Simulation summary

Q: What does PBEsol give for an isolated sheet of CrOBr (same cell size and shape as CrOCl)?
A: The electron effective mass is 0.87 m_e.

Task: estimate the r2SCAN result for Cs2PtH3F3 [Fmm2].
Answer: electron effective mass 1.61 m_e

Q: What does PBE+D3(BJ) give for Si$_{3}$GeN$_{4}$SeO [P1] ((100)-plane biaxial strain: -0.75%)?
A: The electron effective mass is 0.69 m_e.

Task: estimate the PBE result for PbSi$_{2}$N$_{4}$ [I-42d].
Answer: electron effective mass 0.26 m_e

Task: estimate the WC result for LiInSe$_{2}$ [Pna2$_{1}$].
Answer: electron effective mass 0.21 m_e

Task: estimate the rSCAN result for Zn$_{2}$In$_{2}$O$_{5}$ [P6$_{3}$/mmc].
Answer: electron effective mass 0.17 m_e

Task: estimate the PBE result for matlockite PbFCl ((001)-plane biaxial strain: +3%).
Answer: electron effective mass 0.46 m_e

Q: What does LDA give for AlB$_{5}$N$_{4}$P$_{2}$ [P3m1]?
A: The electron effective mass is 0.82 m_e.

Task: estimate the rev-vdW-DF2 result for Ba$_{2}$ZrTiO$_{6}$ [Fm-3m] (-1% [110] uniaxial strain).
Answer: electron effective mass 0.57 m_e

Q: What does PBE+D3(BJ) give for Sn$_{3}$S$_{5}$Se [P3m1] (-1% [11-20] uniaxial strain)?
A: The electron effective mass is 0.37 m_e.

Task: estimate the r2SCAN result for Ba$_{2}$SrTi$_{3}$O$_{9}$ [P4mm].
Answer: electron effective mass 0.68 m_e

Task: estimate the PBEsol+D3(BJ) result for an isolated sheet of InGaSSe (ε$_{xx}$ = +2%, other strain components zero, x ∥ shortest lattice vector).
Answer: electron effective mass 0.20 m_e

Task: estimate the PBE result for BaAl2ZrO6 [R32].
Answer: electron effective mass 1.18 m_e

Task: estimate the PBE result for SrGeMoO$_{6}$ [P312].
Answer: electron effective mass 0.81 m_e

Task: estimate the PBEsol result for CaBr$_{2}$ [Pnnm] (same cell size and shape as CaCl$_{2}$).
Answer: electron effective mass 0.69 m_e

Q: What does PBE give for Pb3ZrTi2O9 [Pm] (+1.6% biaxial strain in the (010) plane) (remark: doubtful)?
A: The electron effective mass is 1.27 m_e.

Task: estimate the LDA result for GeBi4Te7 [P-3m1] (+3% biaxial strain in the (0001) plane) (remark: doubtful: the gap is so narrow that the bands may be inverted).
Answer: electron effective mass 0.11 m_e
As measured, GeBi4Te7 (P-3m1) has an electron mass of 0.27 m_e (conductivity mass, strongly degenerate n-type, reflectivity).

Q: What does WC give for Cs$_{5}$RbI$_{6}$ [P2/m]?
A: The electron effective mass is 0.27 m_e.

Task: estimate the PBE result for Ba$_{2}$AlTaO$_{6}$ [P4/mmm] (remark: doubtful).
Answer: electron effective mass 0.43 m_e

Task: estimate the PBEsol result for NaScTe2 [I4/mcm] (on the lattice of NaAlTe2) (remark: doubtful).
Answer: electron effective mass 0.98 m_e

Q: What does PBEsol give for Sn$_{3}$GeO$_{4}$ [Cm] (remark: doubtful: the cell's symmetry or starting geometry may have kept it from a lower structure)?
A: The electron effective mass is 0.32 m_e.

Task: estimate the SCAN result for MgZn$_{4}$Se$_{3}$Te$_{2}$ [R3m].
Answer: electron effective mass 0.14 m_e

Task: estimate the PBE result for InGa$_{3}$Al$_{2}$P$_{6}$ [Pm] (+1% [010] uniaxial strain) (remark: doubtful).
Answer: electron effective mass 0.21 m_e

Q: What does GFN1-xTB (tight binding) give for WMoSSe$_{3}$ [Cm] ((100)-plane biaxial strain: -2.4%) (remark: doubtful)?
A: The electron effective mass is 0.66 m_e.